Computed values

Formula, Symmetry, Case, Functional, Remark, Result
CeCo4B4-type B4Rh4Y, -, relaxed using the r2SCAN functional, LAK, -, mean Fermi velocity 3.93 ×10⁵ m/s
diamond-cubic Ge, Fd-3m, "C on Ge's site next to interstitial H, net spin 1 μB at charge 0 and 0 μB at charge -1, in a metastable form at charge -1", DD-r²SCAN, such values missed their lab check, emission width at 0 K (hole capture at charge -1) 0.14 eV
"SiH(SiH3)2-H + F⁻ (aqueous Si-H cleavage, Si cluster model)", -, "plus 3 explicit H2O, etchant conc. 1 M, proceeding associatively", LC-ωPBE-D3(BJ)/SMD//B3LYP-D4, this method missed its lab check, "Gibbs energy of the reactant complex relative to the separated reactants (25 °C) 35.3 kJ/mol; Gibbs energy of the first transition state relative to the separated reactants (Si-F forms, 25 °C) 74.7 kJ/mol; Gibbs energy of the intermediate relative to the separated reactants (adduct, 25 °C) 63.3 kJ/mol; Gibbs energy of the second transition state relative to the separated reactants (Si-H breaks and H transfer, 25 °C) 121.9 kJ/mol; Gibbs energy of the product complex relative to the separated reactants (25 °C) 1.3 kJ/mol"
acid dissociation C7H5O3⁻ ⇌ C7H4O3²⁻ + H⁺ in aqueous solution, -, "ligand, in any protonation state: salicylate", LC-ωPBE-D3(BJ)/SMD//B3LYP-D4 with no outer waters and a literature proton hydration energy, the same calculation in ωB97M-V/SMD missed its lab check; the method's mean absolute error on like measurements is 3.8 log units, pKa at 25 °C 22.8
bixbyite indium(III) oxide, -, "sulfur substitutional on oxygen (SO), charge 0, atom: O with 4 In at 2.11 to 2.25 Å, 4.3 Å from the defect", r²SCAN ΔSCF, such values missed their lab check, core-level O 1s binding-energy shift (relative to the perfect crystal) 0.25 eV; initial-state part of the O 1s shift (relative to the perfect crystal) 0.21 eV; final-state (screening) part of the O 1s shift (relative to the perfect crystal) 0.04 eV
HLiPd, P4/mmm, relaxed using the r2SCAN functional, LAK, -, ballistic conductance per area (across the (001) plane) 0.482 ×10¹⁵ S/m²; ballistic conductance per area (across the (100) plane) 0.542 ×10¹⁵ S/m²; ballistic conductance per area (across the (110) plane) 0.458 ×10¹⁵ S/m²; ballistic conductance per area (across the (101) plane) 0.541 ×10¹⁵ S/m²; ballistic conductance per area (across the (111) plane) 0.492 ×10¹⁵ S/m²
gaseous CoCp(CO)2, -, name: dicarbonyl(cyclopentadienyl)cobalt, B2GP-PLYP-D3(BJ)//ωB97X-D3(BJ), the double hybrid and the other functionals disagree; an electronic state is unsure, vertical ionization energy 8.43 eV
α-silicon nitride, P31c, "sodium interstitial (Na_i), optimal growth conditions for doping, Na at -0.59 eV on a chemical-potential scale where the pure element is 0", r²SCAN with HSE06 band edges, a lower state may be missing; not checked against measurements, formation energy with Fermi level at valence band top (charge +1) -2.79 eV; formation energy with Fermi level in mid gap 0.28 eV
amorphous In-Zn-O with In:Zn = 1:3, -, "O vacancy holding two H (charge +1; as two H on metals; the missing O was bonded to 4 Zn; nearest metals Zn at 1.7 Å, Zn at 2.0 Å, Zn at 2.5 Å, Zn at 3.2 Å and Zn at 3.5 Å)", HSE06, not checked against measurements; a learned potential made the glass; the structure isn't a minimum in HSE06, energy relative to the mean of the two neighbouring charge states (positive if this form is never stable) 2.54 eV
"OH-terminated α-cristobalite SiO2(101), 4.9 single SiOH/nm²", -, "reaction O-Si(nPr)(OMe)2* + H2O → O-Si(nPr)(OH)(OMe)* + MeOH (co-reactant's ligand exchange; following O-H* + Si(nPr)(OMe)3 → O-Si(nPr)(OMe)2* + MeOH; the grafted Si is bonded to one O of the surface), lateral cell area of 1.63 nm²", HSE06-D3(BJ)//r²SCAN+rVV10, not checked against measurements, "adsorption energy before reaction (negative if bound) -0.71 eV; reaction energy (from the separated reactants to the separated products) 0.14 eV; reaction energy (from the separated reactants to the separated products, at the best site found) -0.03 eV; reaction energy (from the separated reactants to the adsorbed products, before desorption) -0.41 eV; desorption energy of the gaseous product 0.55 eV"
wurtzite GaN:Ca (6.25% of cation sites) with compensating N vacancies (2.08% of N sites), -, "σ = 0, monodomain, single SQS configuration, Ga45Ca3N47", r2SCAN, not checked against measurements, "piezoelectric constant e33 0.99 C/m²; piezoelectric constant e31 -0.39 C/m²; piezoelectric constant e15 -0.28 C/m²; piezoelectric constant e31,f of a clamped film -0.67 C/m²"
YPd, Cmcm, "r2SCAN structure, axes a < c < b", LAK + Boltzmann transport with a constant mean free path, the same calculation in r2SCAN missed its lab check; the mean Hall coefficient's sign depends on the scattering that is assumed; so anisotropic that a polycrystal's value can lie far from the mean, ordinary weak-field Hall coefficient at 295 K (negative if electron-like) (field along a) -0.316 ×10⁻¹⁰ m³/C; ordinary weak-field Hall coefficient at 295 K (negative if electron-like) (field along b) 0.323 ×10⁻¹⁰ m³/C; ordinary weak-field Hall coefficient at 295 K (negative if electron-like) (field along c) 0.142 ×10⁻¹⁰ m³/C; ordinary weak-field Hall coefficient at 295 K (negative if electron-like) (averaged over directions) 0.050 ×10⁻¹⁰ m³/C
diamond cubic Si, Fd-3m, "Zn on Si's site next to interstitial Fe, charge 0, spin 2, about Cs symmetry, nucleus: Zn with 4 Si at 2.29 to 2.48 Å and 1 Fe at 2.41 Å, part of the defect, 2.41 Å from the atom with the most spin", PBEsol on HSE06 geometries, -, quadrupole coupling eQVzz/h of ⁶⁷Zn -30.3 MHz; net spin on the atom (in its Voronoi cell) 0.119 electrons
β-gallium(III) oxide, C2/m, "carbon substitutional on oxygen paired with a fluorine substitutional on oxygen (CO–FO), charge 0, spin 1/2, on the O site with 3 Ga at a mean 1.91 Å and the O site with 3 Ga at a mean 1.87 Å, about C1 symmetry, nucleus: F with 2 Ga at 1.89 to 2.14 Å, part of the defect, 2.99 Å from the atom with the most spin", r²SCAN on HSE06 geometries, this charge is never the stable one; in a test radical the isotropic part was over 25% off the all-electron value, isotropic ¹⁹F hyperfine coupling a 10.9 MHz; axial ¹⁹F hyperfine coupling b (A∥ = a + 2b) 7.95 MHz
gas-phase reaction HfCp2Cl2 + HF → HfCpFCl2 + CpH, -, -, PBE0-D3(BJ), not checked against measurements, reaction enthalpy at 298 K -28.5 kJ/mol; reaction entropy at 298 K and 1 bar 53 J/(mol K)
amorphous InGaZnO4 of low density (5.53 g/cm³), -, hydroxyl's O at interstitial H (charge +1), r²SCAN ΔSCF, "a learned potential made the glass; without the cell's charged background, about 0.2 eV higher per unit of positive charge; some sites aren't minima in HSE06; some sites include a lasting rearrangement of the glass", "core-level O 1s binding-energy shift (relative to its element's mean in the defect-free film, mean over 32 sites) 1.58 eV; core-level O 1s binding-energy shift (relative to its element's mean in the defect-free film, lowest of 32 sites) 0.62 eV; core-level O 1s binding-energy shift (relative to its element's mean in the defect-free film, highest of 32 sites) 2.58 eV; core-level O 1s binding-energy shift (relative to its element's mean in the defect-free film, mean over the 5 sites where it's bonded to 1 Ga and 2 Zn) 2.15 eV; core-level O 1s binding-energy shift (relative to its element's mean in the defect-free film, mean over the 4 sites where it's bonded to 2 In) 1.26 eV; core-level O 1s binding-energy shift (relative to its element's mean in the defect-free film, mean over the 5 sites where it's bonded to 2 In and 1 Zn) 1.38 eV"
zincite (zinc oxide), -, "hydrogen substitutional on oxygen (HO), [defect] = 1×10²⁰ cm⁻³, q = +1, ignoring scattering from mobile carriers", HSE06 (partly with r²SCAN force constants) + T-matrix and Boltzmann transport, "the same calculation in r2SCAN missed its lab check on dopants that give free carriers; the defect's scattering is probably a little low; the longest shear waves are probably too slow; rough, as an atom is too loosely held to be harmonic", mean phonon-defect scattering rate from the force-constant change alone (0.5 THz) 0.11 ns⁻¹; mean phonon-defect scattering rate from the force-constant change alone (1 THz) 71 ns⁻¹
gas-phase reaction PH2Cl → PH2 + Cl, -, -, PBE0-D3(BJ), -, P-Cl distance to the leaving ligand in the reactant 2.064 Å; total Wiberg-Mayer bond order to the leaving ligand 0.93; relaxed force constant of the bond that breaks 263 N/m; Bader charge on the leaving ligand in the reactant -0.59 e; electronic dissociation energy to unrelaxed fragments 337 kJ/mol
bare Co(0001) substrate, -, "ordered monolayer of the carboxylic acid C9H18O2 (R-COOH → RCOO* + ½ H2, R = octyl), molecular coverage 4.76 nm⁻², 1 per periodic cell", r²SCAN+rVV10 on rev-vdW-DF2 geometries, this kind of calculation missed its lab check; such changes were mostly too negative, change in work function on coating -1.70 eV
a-In–Ga–Zn–O with cation ratio In:Ga:Zn = 1:3:6, -, "O atom (of a hydroxyl; neighbours Ga at 1.85 Å (which has 5 O), Ga at 2.04 Å (5 O); H at 0.982 Å; 0.98 Å from the defect) at interstitial H (charge +1; as a hydroxyl; nearest metals Zn at 2.4 Å, Ga at 2.4 Å, Ga at 2.5 Å, Ga at 2.5 Å and Zn at 2.6 Å), 1 eV broadening applied, energy calibrant: measured ZnO peak", LAK with a full core hole on r²SCAN geometries, such values missed their lab check; a learned potential made the glass; includes a lasting rearrangement of the glass, onset of the O K-edge absorption (where the cross-section reaches 0.25 Mb) 534.18 eV; centroid of the O K-edge absorption (over 528 to 548 eV) 539.80 eV; peak energy of the O K-edge absorption (the only peak) 538.4 eV
rutile germania, -, "fluorine substitutional on oxygen paired with a germanium vacancy (FO–VGe), charge -2, spin 1/2, about Cs symmetry, nucleus: F with 2 Ge at 1.90 to 1.91 Å, part of the defect, 3.97 Å from the atom with the most spin", r²SCAN on HSE06 geometries, in a test radical the isotropic part was over 25% off the all-electron value, isotropic ¹⁹F hyperfine coupling a -0.66 MHz; axial ¹⁹F hyperfine coupling b (A∥ = a + 2b) 0.95 MHz
"Pt/Pt(100), single adatom", -, -, r²SCAN+rVV10, this method missed its lab check on barriers, hopping diffusion barrier in the easiest direction 1.111 eV; barrier for exchange with a surface atom 0.408 eV
Ru(CH3C(O)CHC(CH2)O)(acac) adsorbed on Ru(10-11), -, acac: acetylacetonate, rev-vdW-DF2, this method missed its lab check, "formation energy (against Ru(s), CH4(g), H2O(g) and H2(g)) 7.66 eV"
clean tungsten (110) surface, -, "tetrakis(dimethylamido)hafnium adsorbed on a full inhibitor layer of butanoic acid (bound by nPrCOOH → C4H7O* + O* + ½ H2; 4.0 per nm²), less one molecule per cell,, slab cell with a surface area of 1.48 nm²", r²SCAN+rVV10, -, shortest distance from the molecule's H to the surface's W 2.91 Å; height of the precursor's Hf above the undisturbed layer's top heavy atom 0.5 Å; net Bader charge of the adsorbed molecule 0.05 e